## Mn4Sr3Ge4 (I-43m)
r2SCAN results
elastic constant C11: 117 GPa
elastic constant C12: 19.7 GPa
elastic constant C44: 28.1 GPa